First-principles data

crystal; case; theory; remark; log10 of the relative uptake rate on Rh(111) versus SiO2 at 150 °C; log10 of the relative uptake rate on Rh(111) versus SiO2 at 250 °C; log10 of the relative uptake rate on Rh(111) versus SiO2 at 350 °C
bare Rh(111) vs. a-SiO2 (4.1 OH/nm²); initial uptake of HfCl4 with no inhibitor, under 10 Pa of precursor; transition-state theory on rev-vdW-DF2//r²SCAN+rVV10 (no better than guessing on published processes); "this method missed its lab check on sticking probabilities; first steps on ideal surfaces, not a film's selectivity; one patch of a glass that a learned potential made; the slab has a lower form; this approach missed its lab check on selectivity; uptake on Rh(111) may be too high"; 0.1; 0.4; 0.0